Computed values

formula	case	theory	remark	average Ti polar off-centering along a [Å]	polar displacement parallel to b averaged over titanium sites [Å]	polar displacement parallel to c averaged over titanium sites [Å]
perovskite SrTiO3 with 2 Na for Sr and 2 Nb for Ti in 8 formula units	one quasi-random cell, stress-free, space group Cm, pseudocubic axes a ≤ b ≤ c	LDA	not checked against measurements; functionals give different space groups; omits the quantum motion that keeps real SrTiO3 non-polar; includes local shifts around the defects	0.069	0.054	0.054